DFT results

surface reaction CCHCHCCHC* → CHCHCCHC* + C* on tetragonal MoSi2(110) with a mixed molybdenum/silicon termination
functional: rev-vdW-DF2
remark: the barrier may be too low, as DFT didn't follow the whole path
TS bond distance of the cleaving C–C bond: 2.24 Å
magnitude of the TS imaginary frequency with the slab atoms held fixed: 220 cm⁻¹
transition-state net Bader charge of the adsorbate: -4.45 e
ΔZPE‡ (forward): -0.08 eV